Computed values

formula & case & functional & (-1/+1) transition level above the valence band [eV] & pressure derivative of the (+1/-1) level position above the valence-band maximum [meV/GPa] & pressure coefficient of the energy separation from the (+1/-1) level up to the CBM [meV/GPa] \\
\hline
silicon (Si) & complex of a substitutional boron atom and a silicon interstitial (B$_{\mathrm{Si}}$–Si$_{\mathrm{i}}$), ground-state structure at each charge state q & DD-r²SCAN & 0.84 & 14 & -31 \\